Crystal	Symmetry	Case	Method	Remark	Result
HfSTe	P3m1	sheet, 1 ML	GGA-PBE	-	theoretical band gap E_g 0.0 eV
PtNiGeSi	Pmc21	(010) surface, 11.8 Å film	GGA-PBE	-	work function Φ 4.5 eV
Be₂TeSe	Cm	-	PET-OMat-S (machine-learned potential)	-	formation energy per atom -0.6 eV atom⁻¹
ScNbGa₂	P4/mmm	-	PW91	-	theoretical band gap E_g 0.0 eV
L12 NbCo3	Pm-3m	-	GGA-PBEsol	-	D(E) averaged from about 0.2 eV below to about 0.2 eV above E_F 0.975 states/eV per atom; Fermi-surface average of v_F 2.672 10⁵ m/s
InGa₃P₂Sb₂	Fmm2	-	vdW-DF2	doubtful: it includes the strain energy of another functional's geometry	ΔE_mix vs. P4̄m2 Ga₂PSb and P4̄m2 In₂PSb 10.07 meV per atom
Ni₂Cu₃	I4/mmm	(110)-oriented surface, d_slab = 5.3 Å	GGA-PBE	-	magnetic moment per atom 0.2 μ_B/atom
delafossite PtCoO₂	-	neutral antisite Pt on the Co sublattice, relative to the pure elements, supercell of 28 atoms	GGA-PBEsol	-	defect formation energy 3.7 eV